compound	space group	system	functional	result
LiNaSb2F12	#166	+0.8% equibiaxial strain in (10-10)	PBE	energy relative to the unstrained cell -0.011 meV/atom; mean in-plane stress, positive in tension 0.288 GPa
BiScSr2O6	#123	-	PBEsol	formation energy -2.4 eV/atom